Computed values

Crystal  Space group  Functional  Result
CsO₁₉P₅V₃  Cm, No. 8  r2SCAN+U  electron mass (at 5° from c) 4.3 m_e; electron mass (along b) 6.3 m_e; electron mass (at 5° from the normal to the bc plane) 11 m_e
Al₂Si₄Sr₃  C2/m, No. 12  r2SCAN  bulk modulus 55 GPa
Nb₃Te₆V  P6₃22, No. 182  r2SCAN+rVV10  sizes of spin moments (with spin-orbit coupling, V) 2.13 μB; net spin moment (with spin-orbit coupling) 2.07 μB per formula unit
Ti6In2C  Fm-3m  r2SCAN  net magnetic moment 0.6 μB/atom